Simulation summary

Crystal  Space group  System  Theory  Computed min. direct gap [eV]  experimental value
TiSiC2  R3m  +1.5% (0001) biaxial strain  B3LYP  2.692  -
PbSrPI  Pmm2  -  HSE  1.738  -
tin sulfide (SnS2)  I-42d  -  HSEsol  2.774  SnS2 (CdI2 type (C6), P-3m1): smallest direct gap 2.88 eV (direct transition, optical absorption)
HfSn2SiO8  C2  cell parameters taken from Sn2GeSiO8  HSE06@PBE  4.742  -